Calculated properties

BCl3 adsorbed on bare TaC(100), coverage 0.78 per nm², intact
functional: rev-vdW-DF2
closest bonding distance of adsorbate Cl to surface Ta: 2.55 Å

alpha-quartz SiO2 (space group P3221), Al on Si's site next to S on O's site, charge +2, spin 1/2, about C1 symmetry, nucleus: Al with 4 O at 1.66 to 1.92 Å and 1 Si at 2.62 Å, part of the defect, 3.57 Å from the atom with the most spin
functional: PBEsol on HSE06 geometries
remark: the sign means little, as η is near 1
quadrupole coupling constant C_Q(²⁷Al): 18.3 MHz

aqueous cleavage of the Si-Si bond of SiH(OH)-SiH2 in the ring SiH(OH)(SiH2)5 (a cluster model of amorphous silicon) by water, direct pathway with no adduct intermediate, in pure water, 3 extra water molecules treated explicitly
functional: ωB97M-V/SMD//B3LYP-D4
remark: this method missed its lab check
complexation free energy at 25 °C (reactant complex minus separated reactants): 13.0 kJ mol⁻¹
Gibbs energy of activation Δ‡G at 25 °C for step 1 (silicon–oxygen bond formation, silicon–silicon bond cleavage and hydrogen transfer) referenced to the separated reactants: 88.5 kJ mol⁻¹
Gibbs free energy of the intermediate (bond cleaved, new group on the central atom) relative to the separated reactants at 25 °C: 75.2 kJ mol⁻¹
ΔG(separated reactants → TS2) at 25 °C with 2 H transfers in TS2: 78.8 kJ mol⁻¹
Gibbs energy ΔG of the post-reactive complex relative to the reactants at infinite separation (25 °C): -76.5 kJ mol⁻¹

cleavage of the Ge-H bond of Ge(SiH3)3-H (a cluster model of SiGe) by OH⁻ with N(CH3)4⁺ in aqueous solution, direct reaction with 1 M pre-associated etchant without forming an adduct, 3 extra explicit solvent waters
functional: LC-ωPBE-D3(BJ)/SMD//B3LYP-D4
remark: this method missed its lab check; no saddle was found, so a constrained structure stands in for it
relative Gibbs free energy of TS1 (Ge-O bond making, Ge-H bond breaking, 25 °C, separated reactants = 0): 126.5 kJ mol⁻¹

threefold-coordinated Ge with two Si and one Ge neighbours and an unpaired dangling bond, near SiO2 on relaxed Si0.75Ge0.25(001), 0.9 Å into the Si0.75Ge0.25 from interface 1, total charge 0, reaction: Ge• + NH3 → Ge-NH2 + H
functional: r2SCAN meta-GGA
remark: one path at one site in one model; the bonds that change differ from those named; the released atom ends up bonded, not free; not checked against measurements
relative energy of the transition state (zero: separated neutral dangling bond and NH3 gas molecule): 0.98 eV
E_FS relative to neutral DB + NH3(g): 0.93 eV

bare Mo(110) slab, C atom (bonded to 3 H and Zn) of intact adsorbed ZnMe2, adsorbed at a surface density of 0.89 × 10¹⁴ per cm²
functional: PBEsol ΔSCF on r2SCAN+rVV10 geometries
remark: its lab check passed, but had no case like this; at best metastable, as a reacted form is lower
C 1s core-level binding energy relative to E_F (calibrated against one experimental peak): 283.37 eV

wurtzite-phase AlN(0001) layer between two platinum (111) contacts held at the same potential, 8 cation planes thick, fcc Pt strained to fit the film, single domain, with 1/3 F added for each outermost cation at its top interface, polarized away from the top interface
functional: r2SCAN+rVV10
remark: not checked against measurements; an interface reacted; an electrode reconstructed in the reference capacitor; includes any change in the interface's reconstruction
energy change from the stoichiometric interface (relative to F2 at 0 K, uncorrected): -1.53 eV per F added

yttrium aluminum garnet (Y3Al5O12), Pb atom occupying an Y lattice site (Pb_Y)
functional: HSE06 hybrid DFT
remark: this method missed its lab check
maximum stable charge state, q_max: 1 e
minimum stable charge q_min: -1 e

amorphous phase of In-Ga-Zn-O with 1:3:2 cation stoichiometry, In atom (bonded to 6 O at 2.16 to 2.26 Å), defect-free quenched configuration #8
functional: r2SCAN meta-GGA
remark: such values missed their lab check, which had only other elements; a learned potential made the glass
¹¹⁵In nuclear quadrupole coupling constant (C_Q): -65 MHz
η (EFG): 0.21

hexagonal Ta2AlC (space group P63/mmc), vacancy-mediated migration of In, substituting for Al, as a complex with a vacant Al site
functional: optB86b-vdW on r2SCAN geometries
remark: the same calculation in r2SCAN missed its lab check
diffusion activation energy at constant vacancy concentration: 0.54 eV

amorphous In-Zn-O with In:Zn = 2:1, O atom (bonded to 3 In; 2.58 Å from the defect) at an O vacancy holding one H (charge +1; as H on metal; the missing O was bonded to 4 In; nearest metals In at 1.9 Å, In at 2.1 Å, In at 2.4 Å, In at 2.6 Å and In at 3.3 Å)
functional: r2SCAN meta-GGA
remark: such values missed their lab check; a learned potential made the glass
C_Q (e²qQ/h) of ¹⁷O: 4.53 MHz
η (EFG): 0.54

zinc-blende GaAs (space group F-43m), B on Ga's site next to interstitial H, charge +1, Cs symmetry, local vibrational mode: the highest of 6, mainly a stretch of As-H
functional: RPBE at r2SCAN's lattice
remark: the structure may be metastable in r2SCAN; rough, as the stretch pulls hard on its neighbours
vibrational wavenumber in the harmonic approximation using a cell with 64 sites and a single k point: 2001 1/cm

W substituting for Co at the coincidence interface of Si-terminated CoSi2(111) with β-Si3N4(0001), one solute atom per 0.49 nm², matched at 4:1 surface cells, rotated by 0°, Si3N4 strained by -1.2% and -1.2%
functional: RPBE
remark: not checked against measurements; an idealized interface, with no sites tried inside the Si3N4; depends on the coverage, as the cell is narrow
segregation energy from its most stable form, off the lattice sites beside an empty Co site, in bulk CoSi2 (negative if bound) (most stable site): -1.01 eV

TaN(100) (cubic, clean, distorted), Hf atom (bonded to 4 I, and to N of the surface) of intact adsorbed HfI4, adsorbed at a surface density of 0.65 × 10¹⁴ per cm²
functional: r2SCAN on r2SCAN+rVV10 geometries
remark: the thin slab distorts; the surface is metastable, as it has a lower form
ground-state Bader charge of Hf: 1.68 e
QTAIM charge of Hf in the presence of the core hole, including the hole's charge: 1.24 e
increase in the adsorbate's Bader electron population with the core hole (an overestimate of the charge transfer): 1.25

β-SiC, Al atom occupying a Si lattice site neighboring antisite C on the Si sublattice (Al_Si–C_Si), 3C polytype, charge 0, spin 1/2, about Cs symmetry, nucleus: C with 1 C at 1.69 Å and 3 Si at 1.92 to 1.93 Å, 2.6 Å from the atom with the most spin
functional: DD-PBE0 on HSE06 geometries
¹³C Fermi contact term a: 22.6 MHz
axial component b of the carbon-13 hyperfine tensor (A∥ = a + 2b): 6.13 MHz
site spin magnetisation (Voronoi-cell integration): 0.054 electrons

CdCl2 on ZrSe2 (antiparallel heterobilayer, AbC AcB stacking), site order bottom to top, uppercase = anion, coherently strained layers
functional: optB86b-vdW
remark: not checked against measurements
E_v vs. top-surface vacuum level: -5.684 eV
CBM vs. vacuum (top surface): -5.218 eV